| Crystal | Space group | Case | Method | Remark | Pair binding energy (negative = bound) [eV] |
|---|---|---|---|---|---|
| orthorhombic Zr6Hf2AsP7 | Fmm2, No. 42 | close pair | r²SCAN+rVV10 | doubtful: the reference from which the result counts may be unsound | -0.023 |
| monoclinic Al6Ga12O2N13As3 | Cm, No. 8 | close pair | DFT-HSE06 | doubtful: it includes the strain energy of another functional's geometry | -1.596 |